Simulation summary

PBE0-D3(BJ)/SMD//B3LYP-D4 gives the reaction of HF₂⁻(aq) with the low-k SiOCH model cluster Si(CH₃)(OH)₂-OSi(OH)₃ that cleaves the Si–O bond (3 further explicit waters, etchant at 1 mol/L, associative path) (remark: this method missed its lab check) a ΔG of the reactant complex vs. separated reactants (25 °C) of -7.0 kJ/mol, a Gibbs free energy of the first transition state (Si-F bond formation and H transfer) relative to the separated reactants at 25 °C of 46.0 kJ/mol, a relative free energy ΔG of the adduct IM1 at 25 °C (separated reactants taken as zero) of 42.4 kJ/mol, a Gibbs free energy of the second intermediate (adduct) relative to the separated reactants at 25 °C of 43.7 kJ/mol, a free energy of the third transition state (Si-O bond breaking) with respect to the isolated reactants at 25 °C of 47.7 kJ/mol and a Gibbs free energy change from the separated reactants to the product complex at 25 °C of -1.5 kJ/mol.
ωB97M-V/SMD//B3LYP-D4 predicts that the aqueous oxidation of the Si-Si bond of Si(OH)F2-SiH3 (a cluster model of silicon) by peracetic acid (3 further explicit waters, etchant at 1 mol/L, multistep oxidation) (remark: this method missed its lab check) has a ΔG of the reactant complex vs. separated reactants (25 °C) of 16.8 kJ/mol, a Gibbs free energy of the first transition state (Si-O bond formation and H transfer) relative to the separated reactants at 25 °C of 46.2 kJ/mol, a free energy of the adduct intermediate relative to the isolated reactants at 25 °C of 39.0 kJ/mol, a free energy of the second transition state (formation of the Si-O bond with cleavage of the Si-Si and O-O bonds) with respect to the isolated reactants at 25 °C of 54.9 kJ/mol and a Gibbs free energy change from the separated reactants to the product complex at 25 °C of -529.5 kJ/mol.
PBE0-D3(BJ)/SMD//B3LYP-D4 predicts that Y-O bond breaking by HF(aq) in Y₂O₃ modeled as an YF₂(H₂O)-OY(OH)₂(H₂O) cluster (3 further explicit waters, etchant at 1 mol/L, a path on which the metal first binds the new group) (remark: this method missed its lab check; includes the metal's uptake of water; the metal may hold too few waters; forms with a further bridge, which can be much lower, were left out) has a ΔG of the reactant complex vs. separated reactants (25 °C) of -91.3 kJ/mol, a ΔG‡(TS1) vs. separated reactants (Y–F formation, 25 °C) of -67.0 kJ/mol, a free energy of intermediate 1 (bond not yet cleaved, new ligand other than water bound to the metal) at 25 °C with respect to the separated reactants of -103.0 kJ/mol, a Gibbs free energy change at 25 °C from the separated reactants to the second intermediate, with the bond intact and a new non-water ligand on the metal center of -65.9 kJ/mol, a free energy of the third transition state (Y-O bond breaking) with respect to the isolated reactants at 25 °C of -65.6 kJ/mol and a Gibbs free energy change from the separated reactants to the product complex at 25 °C of -81.9 kJ/mol.
PBE0-D3(BJ)/SMD//B3LYP-D4 predicts that hydrolytic Si–N scission by liquid H2O in a Si(OH)₃-NH₂ cluster representing silicon nitride (4 further explicit waters, in pure water, associative path) (remark: this method missed its lab check) has a ΔG of the reactant complex vs. separated reactants (25 °C) of 4.5 kJ/mol, a Gibbs free energy of the first transition state (Si-O bond formation and H transfer) relative to the separated reactants at 25 °C of 47.7 kJ/mol, a relative free energy ΔG of the adduct IM1 at 25 °C (separated reactants taken as zero) of 45.3 kJ/mol, a Gibbs free energy of the second intermediate (adduct) relative to the separated reactants at 25 °C of -4.8 kJ/mol, a free energy of the third transition state (Si-N bond breaking) with respect to the isolated reactants at 25 °C of 10.7 kJ/mol and a Gibbs free energy change from the separated reactants to the product complex at 25 °C of -29.7 kJ/mol.